Computed values

A Sn-site vacancy in BaZn3Sn4O12 (space group Im-3) was studied in r²SCAN with HSE06 band edges, where its transition level above valence band (0/-4) equals 1.79 eV and its transition level below conduction band (0/-4) equals 1.16 eV. BaGeB2Se6 (space group P1) was studied in DFT (r2SCAN), where its rms displacement along one axis at 298 K (Ba) equals 0.131 Å, its rms displacement along one axis at 298 K (Ge) equals 0.092 Å, its rms displacement along one axis at 298 K (B) equals 0.096 Å and its rms displacement along one axis at 298 K (Se) equals 0.097 Å. Within r²SCAN with HSE06 band edges, an As self-interstitial in Al2AsP (space group P-4m2) (remark: further charges may be stable) is found to have a transition level above valence band (+1/0) of 0.95 eV and a transition level below conduction band (+1/0) of 0.97 eV. Within DFT (r2SCAN), MoPt2Au (space group P4/mmm) is found to have a field gradient Vzz (Au) of 9.93 ×10²¹ V/m², a field gradient's asymmetry (Au) of 0.00, a quadrupole coupling size (Au) of 131 MHz and a highest NQR line (Au) of 65.7 MHz.